DFT results

[HSE06-D3(BJ)//r2SCAN+rVV10] methylated amorphous SiO2 with 2.8 Si-CH3/nm² and 1.4 OH/nm² (model of SiOCH), reaction AcOH → OAc* + H* (by O-H scission, opening one of the surface's Si-O bonds; AcOH = acetic acid), 1.45 nm² cell (remark: r2SCAN+rVV10 missed its lab check on barriers; one patch of a glass that a learned potential made; the slab may have a lower form): saddle-point energy relative to the isolated reactants = 0.78 eV
[rev-vdW-DF2//r2SCAN+rVV10] amorphous HfO2 with 6.7 OH per nm², reaction O-H* + Hf(MeCp)2Me(OMe) → O-Hf(MeCp)2(OMe)* + CH4 (Hf(MeCp)2Me(OMe) = methoxo(methyl)bis(methylcyclopentadienyl)hafnium) at a full inhibitor layer of butanethiol (bound by BuSH + OH* → C4H9S* + H2O; 3.3 per nm²), less one molecule per cell,, 1.19 nm² cell (remark: not checked against measurements; one patch of a glass that a learned potential made): saddle-point energy relative to the isolated reactants = -0.18 eV, surface reaction barrier starting from the adsorbed state = 0.66 eV, change in transition-state energy on inhibition, inhibited minus uninhibited, most favourable site on each surface = 0.23 eV, energy of the adsorbed products relative to the separated reactants = -2.32 eV, ΔEr for non-interacting reactants going to non-interacting products = -2.25 eV
[r2SCAN+rVV10] amorphous Al2O3 surface bearing 7.2 OH groups per nm², reaction O-H* + MoO2Cl2 → O-MoO2Cl* + HCl at a full inhibitor layer of butylamine (bound by BuNH2 + OH* → C4H10N* + H2O; 3.6 per nm²), 1.11 nm² cell (remark: not checked against measurements; an unconfirmed saddle; one patch of a glass that a learned potential made; the slab has a lower form): saddle-point energy relative to the isolated reactants = -0.30 eV, surface reaction barrier starting from the adsorbed state = 0.67 eV
[optB88-vdW//r2SCAN+rVV10] clean (0001) surface of ruthenium, reaction Ru(EtCp)2 → C14H17Ru* + H* (by C-H scission; Ru(EtCp)2 = bis(ethylcyclopentadienyl)ruthenium) at a full inhibitor layer of diethyl disulfide (bound by Et2S2 → 2 C2H5S*; 2.5 per nm²), 1.57 nm² cell (remark: not checked against measurements; an unconfirmed saddle; the inhibitors move aside, over an unknown barrier): saddle-point energy relative to the isolated reactants = 0.24 eV, surface reaction barrier starting from the adsorbed state = 0.97 eV, change in transition-state energy on inhibition, inhibited minus uninhibited, most favourable site on each surface = 1.91 eV
[HSE06-D3(BJ)//r2SCAN+rVV10] a-Si3N4 with 4.3 NH2/nm² and 4.3 NH/nm², reaction [C5H7O2]* + Ru(C6H6)(chd) → [C5H7O2]Ru(C6H6)* + chd (Ru(C6H6)(chd) = (benzene)(1,3-cyclohexadiene)ruthenium) at a full inhibitor layer of acetylacetone (enol) (bound by Hacac + NH2* → C5H7O2* + NH3; 3.4 per nm²), less one molecule per cell,, 1.16 nm² cell (remark: not checked against measurements; from a constrained structure, not a true saddle; its edge-sharing tetrahedra may be unusually reactive; one patch of a glass that a learned potential made; the slab has a lower form; the true top may be higher): saddle-point energy relative to the isolated reactants = 2.27 eV, surface reaction barrier starting from the adsorbed state = 2.91 eV
[optB88-vdW//r2SCAN+rVV10] TiN (100), bare, reaction [C4H9S]* + Mo(PhEt)2 → [C4H9S]Mo(PhEt)* + PhEt (Mo(PhEt)2 = bis(ethylbenzene)molybdenum) at a full inhibitor layer of butanethiol (bound by BuSH → C4H9S* + ½ H2; 5.6 per nm²), less one molecule per cell,, 1.78 nm² cell (remark: not checked against measurements; a structure isn't fully relaxed; from a constrained structure, not a true saddle; the reference layer relaxed to a lower form): saddle-point energy relative to the isolated reactants = 2.63 eV
[rev-vdW-DF2//r2SCAN+rVV10] clean (111) surface of copper, reaction [C2H3O2]* + HfI4 → I* + [C2H3O2]HfI3* at a full inhibitor layer of acetic acid (bound by AcOH → C2H3O2* + ½ H2; 6.7 per nm²), 1.48 nm² cell (remark: not checked against measurements; the top may be a constrained point on the way into the layer): saddle-point energy relative to the isolated reactants = -0.03 eV, surface reaction barrier starting from the adsorbed state = 0.34 eV
[r2SCAN+rVV10] clean (110) surface of tungsten, reaction [CH3S]* + HfCl4 → Cl* + [CH3S]HfCl3 at a full inhibitor layer of methanethiol (bound by MeSH → CH3S* + ½ H2; 8.1 per nm²), less one molecule per cell,, 1.48 nm² cell (remark: not checked against measurements; a lower path may exist; the reference layer relaxed to a lower form): saddle-point energy relative to the isolated reactants = 0.73 eV, surface reaction barrier starting from the adsorbed state = 1.17 eV
[rev-vdW-DF2//r2SCAN+rVV10] clean (110) surface of molybdenum, reaction InCp → C5H4In* + H* (by C-H scission; InCp = (cyclopentadienyl)indium), 1.12 nm² cell (remark: r2SCAN+rVV10 missed its lab check on barriers; a higher saddle may lie on the way): saddle-point energy relative to the isolated reactants = -1.99 eV